Computed values

We ran rev-vdW-DF2 on CH2C(CH2)NH2 adsorbed on Al-terminated NiAl(100) and found that its shortest C-Al distance (adsorbate C, surface Al) is 2.11 angstrom, its r(C–C) within the adsorbate is 1.44 angstrom and its d_C–N of the adsorbed species is 1.34 angstrom. We ran PBEsol on rescaled r2SCAN geometries on an extra Cl atom in amorphous Ru72B28 (mean over cells, without zero-point energy) (remark: not checked against measurements; one hop may have a higher saddle; leaves out a cell with no converged saddle; for H in metallic glasses such barriers are mostly above the measured ones; a learned potential made the glass) and found that its activation energy of permeability (per atom, from Cl2 gas) is 4.22 eV. We ran r²SCAN on aluminum-doped ZnSe (F-43m) with a dopant concentration of 6.9×10²⁰ atoms/cm³ (3.12% of the zinc replaced) (periodic array of neutral dopants, at the undoped r2SCAN lattice, no spin-orbit coupling) (remark: the same calculation in HSE06 missed its lab check) and found that its ΔE_BM (pristine host, rigid-band model, equal electron density) is 1.286 eV, its optical effective mass of the undoped host in the rigid-band approximation at the same electron concentration is 0.390 m_0 and its unscreened intraband plasma energy ħω_p of the dopant-free host with the Fermi level rigidly shifted to the same electron density is 1.56 eV. We ran r²SCAN on a niobium–lanthanum defect pair (Nb_Hf–La_Hf) in monoclinic HfO2 (#14) (charge 0) (remark: such values missed their lab check) and found that its initial-state O 1s BE shift vs. pristine bulk (one atom, 0.7 Å from defect center) is 0.44 eV, its initial-state O 1s BE shift vs. pristine bulk (one atom, 2.4 Å from defect center) is 0.31 eV, its initial-state O 1s BE shift vs. the perfect crystal (avg. of 2 atoms, 2.5 Å from defect center) is -0.29 eV, its initial-state O 1s BE shift vs. pristine bulk (one atom, 2.8 Å from defect center) is 0.11 eV, its initial-state O 1s BE shift vs. pristine bulk (one atom, 2.9 Å from defect center) is 0.65 eV and its initial-state O 1s ΔBE referenced to the defect-free host (1 atom, distance to defect center 3.0 Å, algebraic minimum over 2 nonequivalent sites at that distance) is -0.15 eV. We ran optB88-vdW//rev-vdW-DF2 on the reaction Ni(CH3NC(CH3)NCH2)(Me-amd)* → Ni(Me-amd)* + CH3NC(CH3)NCH2* on Ni/Si-terminated NiSi(010) (axes b < a < c) (Me-amd: N,N'-dimethylacetamidinate) (remark: the same calculation in rev-vdW-DF2 missed its lab check; the surface itself rearranges; the path may rise further; only an estimate, as no saddle converged) and found that its activation energy from the adsorbed reactant is 0.06 eV. We ran RPBE//r2SCAN+rVV10 on the reaction Al(N2H4)* + 3 F* → Al vacancy + AlF3(N2H4)(g) at a top Al atom (originally bonded to 3 F and 3 O) on fluorinated α-Al2O3(0001), with 10.2 F per nm² (in a rebuilt form of the surface, 1.37 nm² cell) (remark: not checked against measurements; the surface has many rebuilt forms, and lower ones may exist) and found that its energy change on desorption of the etch product is 3.04 eV. When the etch step (*N)2(*NH)SiH + HF(g) + NH3(g) → (*N)(*NH)SiHF + *NH + NH3(g) (HF breaking the Si-N back bond (to *N), with NH3 as the proton's relay) on β-Si3N4(0001) at 6.0 Si-H/nm² plus 6.0 NH/nm² (1.50 nm² cell) is calculated with RPBE//r2SCAN+rVV10 (remark: r2SCAN+rVV10 missed its lab check on barriers), the activation energy from the adsorbed state is 1.25 eV, the barrier height relative to the separated reactants is 0.68 eV and the reverse barrier from the adsorbed products is 0.16 eV. When the solution-phase reaction SiHF2(SiH3) + NH2OH → SiHF2(ONH2) + SiH4 (solvent: water) (undissociated molecules at 1 mol/L in pure water, no explicit solvent) is calculated with LC-ωPBE-D3(BJ)/SMD//B3LYP-D4 (remark: checked against only a few measurements), the Δ_rG(25 °C) is -100.9 kJ/mol. When beryllium at a substitutional site in Hf (#194) is calculated with PBEsol on r2SCAN geometries (remark: not checked against measurements), the solution energy of Be relative to bulk Be is 0.85 eV. We ran RPBE//rev-vdW-DF2 on the conversion of adsorbed SiH4 to adsorbed SiH3 plus adsorbed hydrogen on Ir(111) covered beforehand by 1.9 hfac per nm² (1.61 nm² cell, hfac: hexafluoroacetylacetonate) (remark: not checked against measurements; it may split as it lands; a bond is so stretched that an adsorbate may be little more than its pieces; an adsorbed state may be short-lived) and found that its reaction energy with each species adsorbed separately is -1.09 eV. We ran rev-vdW-DF2 on the reaction Ni(CH2CHCH2)(Cp)* → Ni(cyclo[CCHCHCHCH])(CH2CHCH2)* + H* on Si-terminated NiSi2(111) precovered with 5.2 CH3 per nm² (1.15 nm² cell) (remark: this method missed its lab check on clean surfaces' barriers; only an estimate, as no saddle converged) and found that its activation energy from the adsorbed reactant is 0.87 eV, its transition-state energy relative to the gas-phase reactant is 0.15 eV and its ΔE_a,app (covered − clean), with gas-phase reference states is 0.88 eV. We ran harmonic transition-state theory on RPBE//rev-vdW-DF2 on the fragmentation of adsorbed SiH2Cl2 into adsorbed SiHCl2 and one hydrogen adatom on the Si-terminated (111) face of C54 TiSi2 precovered with iodine at an areal density of 5.9 atoms/nm² (1.36 nm² cell) (remark: the layer has a lower arrangement that the search missed; the surface itself rearranges; counts from the reactant's rearranged layer; the top may be too high, as its layer is in a higher form than the reactant's) and found that its log10(reaction probability per collision from the gas) at 300 °C, site blocking by the layer ignored is -19.9.